{"formula": "α-SnO", "sg": "P4/nmm, No. 129", "lab value": "band gap 0.7 eV (indirect, optical absorption)", "xc": "PBE+D3", "calculated band gap [eV]": 0.21}
{"formula": "rhombohedral Sn3SeS5", "sg": "R3, No. 146", "xc": "PBE+D3(BJ)", "volume [Å³ per atom]": 23.1}
{"formula": "B2 YCu(110) surface", "case": "7.3 Å film", "xc": "DFT-PBEsol", "density of states within about 0.2 eV of the Fermi level [states/eV per atom]": 0.889}
{"formula": "rock salt HfN(001) surface", "sg": "Fm-3m, No. 225", "case": "13.5 Å film", "lab value": "HfN (Fm-3m): work function 3.7 eV", "xc": "DFT-r2SCAN", "work function [eV]": 2.10}